{"compound": "tetragonal Ba2Sc2O5", "space_group": "P4/mmm", "system": "at 6 GPa", "method": "CHGNet 0.3.0 (machine-learned potential)", "frequency of the lowest Γ-point optical mode (negative values denote imaginary frequencies) [cm-1]": 82.44}
{"compound": "orthorhombic TiGaSi", "space_group": "Cmcm", "system": "-1.2% biaxial strain in the (001) plane", "method": "LDA", "density of electronic states g(E) within roughly 0.2 eV on either side of the Fermi level [states/eV per atom]": 0.499, "strain energy [meV per atom]": 3.179, "average in-plane stress (tensile positive) [GPa]": -3.123}
{"compound": "Zn2SSe", "space_group": "I-42d", "method": "GW (G0W0 from r2SCAN)", "computed E_g (direct) [eV]": 3.074}
{"compound": "hexagonal boron nitride", "system": "-0.5% uniaxial strain along [11-20]", "method": "GFN1-xTB (tight binding)", "strain energy [meV per atom]": 0.559, "uniaxial stress (+ tensile, − compressive) [GPa]": -3.861}
{"compound": "rhombohedral barium sulfide", "space_group": "R3m", "system": "on the lattice of SrS", "observed": "unstrained BaS (phase not stated): smallest direct gap = 3.94 eV (2 K, at X)", "method": "evGW0@PBEsol", "computed E_g (direct) [eV]": 3.442}
{"compound": "trigonal SrBeSbH", "space_group": "P3m1", "method": "r2SCAN+D4", "low-frequency dielectric constant": 13.1}
{"compound": "tetragonal Be2CdZnTe4", "space_group": "I-4", "method": "PBEsol", "elastic modulus C13 [GPa]": 39.73, "elastic modulus C33 [GPa]": 73.39, "elastic modulus C44 [GPa]": 34.70, "ν (Hill average)": 0.279, "speed of sound (longitudinal, polycrystalline) [km/s]": 3.966, "transverse elastic wave velocity in the polycrystal [km/s]": 2.196}
{"compound": "trigonal Cd5HgSTe5", "space_group": "P3m1", "method": "PET-OMat-S (machine-learned potential)", "frequency of the lowest Γ-point optical mode (negative values denote imaginary frequencies) [cm-1]": 17.40, "κ_l,avg (300 K) [W/mK]": 1.496, "lattice thermal conductivity κ_⊥ (normal to c) at 300 K [W/mK]": 1.524, "c-axis lattice thermal conductivity at 300 K [W/mK]": 1.440, "isotopically pure lattice thermal conductivity κ_pure at 300 K, averaged over x, y and z [W/mK]": 1.505}